rhombohedral Pu3PaCs3Se8 (#166) was studied in r2SCAN+rVV10, where its bulk modulus B equals 32 GPa. triclinic MnCd2KBr8 (#2) was studied in r2SCAN+U+rVV10, where its atomic volume equals 30.8 Å³/atom. Within DFT (r2SCAN), tetragonal CuCoScSi2 (#119) is found to have a saturation magnetization of 0.22 T and a spin polarization ratio at the Fermi level of 0.0 %. tetragonal ZnRhSr2N (#123) was studied in DFT (r2SCAN), where its ΔEf equals -0.48 eV per atom. Within DFT (r2SCAN), the 155Gd Mössbauer spectrum of Gd3Ni7B2 (P63/mmc) is found to have an average isomer shift relative to the SmPd3 source of 0.06 mm/s. Within DFT (r2SCAN), tetragonal RhOsEuSi2 (#119) is found to have a wavelength of the reflectance dip of 500 nm and a minimum reflectance of the dip of 43 %. tetragonal Ga3Ni12Ge (#123) was studied in DFT (r2SCAN), where its ħω_p equals 3.07 eV, its rms Fermi velocity ⟨v_F²⟩^(1/2) equals 2.65 ×10⁵ m/s, its figure of merit ρ0λ equals 16.1 ×10⁻¹⁶ Ω m², its smallest intraband plasma frequency equals 2.72 eV, its highest plasma frequency ωp in any direction equals 3.23 eV and its product of bulk resistivity and mean free path (ρ0λ) along the optimal axis equals 14.7 ×10⁻¹⁶ Ω m². hexagonal Ga2MnY6 (#189) was studied in DFT (r2SCAN), where its absolute value of the nuclear quadrupole coupling constant of gallium equals 41.3 MHz and its max. NQR freq. (Ga) equals 20.6 MHz.